When Pb incorporated on the Al sublattice (PbAl) in Al4 As1 Sb3 in P4̄3m (ordered alloy) is calculated with r2SCAN+rVV10, the r_min(Pb–Sb), charge state q = -1 is 2.94 Å and the displacement of Pb from the lattice site in charge state -1 is 0.32 Å.